* Ba₂HfZrO₆ (P4/mmm): GLLB-SC computed energy band gap 6.33 eV